With GGA-PBE, we obtain for Cd5HgS3Se2Te (Pm, #6) a formation energy per atom of -0.51 eV per atom.